β-Si3N4(10-10) with 4.5 NH2 and 4.5 NH per nm², etch step (*N)2SiF2 + H2O(g) → (*N)SiF2(OH) + *NH (H2O breaking the Si-N back bond; once the site has reacted with 1 HF), 1.32 nm² cell / RPBE//r2SCAN+rVV10 (remark: not checked against measurements; other bonds change too) / relative energy of the product at the best site found (separated reactants as zero): -0.26 eV
decomposition Si(CH₃)₃(N(C(CH₃)(NCH₃))(CH₃))(a) → Me-amd(a) + Si(CH₃)₃(a) on Ni (111), Me-amd: N,N'-dimethylacetamidinate / r2SCAN+rVV10//rev-vdW-DF2 (remark: not checked against measurements) / ΔE_rxn (species adsorbed separately): -0.56 eV
bond scission of adsorbed CH₂C(O)CHC(CH₂)O that gives CH₂C(O)CHC(CH)O* and H* on rhodium (100) / optB88-vdW//rev-vdW-DF2 (remark: not checked against measurements) / ΔE_rxn (species adsorbed separately): 0.32 eV
reaction Cu(P(CH3)3)(Cp)* → Cu(cyclo[CCHCHCHCH])(P(CH3)3)* + H* on Al/Cu-terminated θ-CuAl2(101) / RPBE//rev-vdW-DF2 (remark: this method puts whole depositions too far uphill; a bond is so stretched that an adsorbate may be little more than its pieces) / ΔE_rxn (species adsorbed separately): -0.18 eV
non-crystalline Zr₂Al₂O₇, reaction Zr-O + NH3 → Zr-NH2 + H-O of one molecule with one Zr-O bond, at one 2.03 Å bond picked for a low transition state and for a low product, with the attacked Zr bonded to 7 O, and the leaving O to 1 Al and 2 Zr at angles of 104° and 129° to the bond / r2SCAN on r2SCAN+rVV10 geometries (remark: the same calculation in r2SCAN+rVV10 missed its lab check on reaction energies; a learned potential made the glass; other bonds change too; the search is unsure in glasses with a metal; the attacked bond doesn't fully break) / product-state energy with the free molecule plus empty glass as the zero of energy (negative = more stable): 0.92 eV
reaction C2H2* → 2 CH* on Si/Ti-terminated C54-TiSi2(131) (axes a < b < c) / optB88-vdW//rev-vdW-DF2 (remark: not checked against measurements) / ΔE_rxn (species adsorbed separately): -0.15 eV
dissociation of adsorbed Ir(CH₂CHCH₂) into adsorbed Ir(CH₂CCH₂) and H on N-precovered Ir(111) (5.8 N atoms per nm²), 1.03 nm² cell / RPBE//rev-vdW-DF2 (remark: this method puts whole depositions too far uphill) / ΔE_rxn (species adsorbed separately): 0.97 eV
cleavage of chlorine from surface-bound AlCl₂, with AlCl and Cl both staying adsorbed, on NiAl(100) terminated by aluminum / RPBE//rev-vdW-DF2 (remark: this method puts whole depositions too far uphill) / ΔE_rxn (species adsorbed separately): -0.66 eV
the reaction cyclo[C(CH2CH3)(SiI)CHCHCHCH]* → (EtCp)* + SiI* on Ni/Si-terminated NiSi(010) (axes b < a < c) / optB88-vdW//rev-vdW-DF2 (remark: not checked against measurements) / ΔE_rxn (species adsorbed separately): -0.39 eV
hydroxylated α-cristobalite SiO₂(101) with 4.9 single silanols per nm², reaction O-WCl4* + N2H4 → O-WCl3(NHNH2)* + HCl (co-reactant's ligand exchange; following O-H* + WCl5 → O-WCl4* + HCl; the grafted W is bonded to one O and one OH of the surface), 1.63 nm² cell / HSE06-D3(BJ)//r2SCAN+rVV10 (remark: not checked against measurements; other bonds change too) / reaction energy from separated reactants to separated products: -0.06 eV / energy of the adsorbed products relative to the separated reactants, before desorption: -0.70 eV / desorption energy of the gaseous product: 0.65 eV
Hf(NH₂)Br₄* → HfBr₄* + NH₂* on Hf/N-terminated HfN(100) / RPBE//rev-vdW-DF2 (remark: this method puts whole depositions too far uphill) / ΔE_rxn (species adsorbed separately): 0.31 eV
reaction Rh(CO)₂* → Rh(CO)* + CO* on Al/Rh-terminated RhAl(110) precovered with 5.9 Al(CH₃) per nm², 1.01 nm² cell / rev-vdW-DF2 (remark: this method puts whole depositions too far uphill; the layer rearranges into a higher form than its reference, and a lower one may exist) / ΔE_rxn (species adsorbed separately): -0.69 eV